With rev-vdW-DF2, we obtain for Al(CH₃)₃ adsorbed on Rh(211) with an Al precoverage of 5.6 nm⁻² (slab cell with a surface area of 1.07 nm²) (remark: a pose with a barely broken bond is lower; an adsorbed state may be short-lived; it may split as it lands) a minimum adsorbate–surface Al–Rh distance of 2.45 Å, a shortest bond between an Al atom of the adsorbate and an Al atom of the surface of 2.76 Å, a minimum adsorbate–surface C–Rh distance of 2.26 Å and a length of the longest Al-C bond within the adsorbed species of 2.13 Å.